Calculated properties

Hf3Zr3ZnBi2 intermetallic (P31m, No. 157), substitutional P impurity at the Bi site (PBi), 1 of 12 replaced | r2SCAN | density of states N(E) averaged over approximately E_F ± 0.4 eV: 0.556 states/eV per atom
TaNi4Cu (F-43m), Al substituting for Ni, 1 in 16 | r2SCAN+rVV10 | density of states N(E) averaged over approximately E_F ± 0.4 eV: 0.671 states/eV per atom
Ir5In2Sn5 intermetallic (I4mm, No. 107) | r2SCAN+SOC (remark: doubtful: the average over energy may be far from the value at the Fermi level itself, and can even change the other way) | density of states N(E) averaged over approximately E_F ± 0.4 eV: 0.392 states/eV per atom
Ni2In3 intermetallic (P-3m1, No. 164), substitutional Bi impurity at the In site (BiIn) (11-fold site), 1 of 18 replaced | PBEsol (remark: doubtful: the average over energy may be far from the value at the Fermi level itself, and can even change the other way) | density of states N(E) averaged over approximately E_F ± 0.4 eV: 0.354 states/eV per atom